DFT results

At the DFT (r2SCAN) level, a (103)-oriented Ni2Ce3B2N3 surface (I4/mmm) (outermost layer Ce, subsurface Ce and Ni) shows a work function of 2.71 eV. At the DFT (r2SCAN) level, a (111)-oriented half-Heusler IrTiSb surface (F-43m) (outermost layer Sb, subsurface Ir) shows a work function of 4.58 eV. At the DFT (r2SCAN) level, a (001)-oriented Al3CuNi2 surface (P4/mmm) (outermost layer Al, subsurface Ni, Al and Ni) shows a work function of 3.91 eV. According to DFT (r2SCAN), a (012)-oriented WTi3B4 surface (Pm) (outermost layer 2 B, subsurface 2 Ti) has a work function of 4.32 eV. According to DFT (r2SCAN), the (100) surface of Pt5ZnAs (P4/mmm) (ending in Pt3As over Pt2Zn) has a work function of 5.24 eV. At the DFT (r2SCAN) level, a (111)-oriented Ag2Pd3S surface (P4132) (outermost layer Pd3S, subsurface Ag) shows a work function of 4.41 eV. According to DFT (r2SCAN), a (001)-oriented Mn2SmSi2 surface (I4/mmm) (outermost layer Sm, subsurface Si) has a work function of 2.60 eV. According to DFT (r2SCAN), a (100)-oriented Nb4SrO6 surface (P4/mmm) (outermost layer Nb3O3, subsurface SrNbO3) has a work function of 2.92 eV. According to DFT (r2SCAN), a (100)-oriented Sc7GeS5 surface (Cmcm) (outermost layer Sc7GeS5, subsurface Sc7GeS5) has a work function of 3.18 eV. According to DFT (r2SCAN), a (101)-oriented Pd4Hf3P3 surface (Pnma) (outermost layer Pd, subsurface P, Pd, Hf, HfP, HfPd (out of HfPd2) and P) has a work function of 4.10 eV. According to DFT (r2SCAN), a (101)-oriented ordered TiCoIrGa0.5Al0.5 surface (P-4m2) (outermost layer half a plane of Co, subsurface GaAl) has a work function of 4.21 eV. At the DFT (r2SCAN) level, a (001)-oriented ReMgSr2O6 surface (C2/m) (outermost layer Mg, subsurface O) shows a work function of 2.67 eV. At the DFT (r2SCAN) level, the (001) surface of Y3GaO (Cmcm) (ending in YGa over Y) shows a work function of 3.34 eV. At the DFT (r2SCAN) level, a (100)-oriented NiBi12O20 surface (I23) (outermost layer 2 O, subsurface 4 Bi) shows a work function of 5.19 eV. According to r2SCAN+rVV10, the (011) surface of La5P4Se (Immm) (ending in half a plane of Se over La) has a work function of 3.14 eV. At the DFT (r2SCAN) level, the (111) surface of Ni7Pt (Fm-3m) (ending in Ni3Pt over 4 Ni) shows a work function of 4.95 eV.